Computed values

1. hexagonal germanium dioxide, diffusion of interstitial Sn, path: the lowest for long-range travel along one line, charge +4: HSE06 hybrid DFT (remark: depends on the cell's size; a rival form or path lies close; not checked against measurements) lowest principal value of the saddle's elastic dipole less the ground state's orientation average (positive if it expands the crystal) -1.9 eV, middle principal value of the saddle's elastic dipole less the ground state's orientation average (positive if it expands the crystal) 4.0 eV, highest principal value of the saddle's elastic dipole less the ground state's orientation average (positive if it expands the crystal) 6.6 eV
2. cubic boron nitride, diffusion of interstitial Hf, path: the lowest for long-range travel, charge +2: r2SCAN meta-GGA (remark: not checked against measurements) lowest principal value of the saddle's elastic dipole less the ground state's orientation average (positive if it expands the crystal) -15.8 eV, middle principal value of the saddle's elastic dipole less the ground state's orientation average (positive if it expands the crystal) -4.9 eV, highest principal value of the saddle's elastic dipole less the ground state's orientation average (positive if it expands the crystal) 14.4 eV
3. rutile tin dioxide, diffusion of interstitial Sb, path: the lowest for long-range travel along one line, charge +3: r2SCAN meta-GGA (remark: not checked against measurements) lowest principal value of the saddle's elastic dipole less the ground state's orientation average (positive if it expands the crystal) -22.7 eV, middle principal value of the saddle's elastic dipole less the ground state's orientation average (positive if it expands the crystal) 8.2 eV, highest principal value of the saddle's elastic dipole less the ground state's orientation average (positive if it expands the crystal) 11.9 eV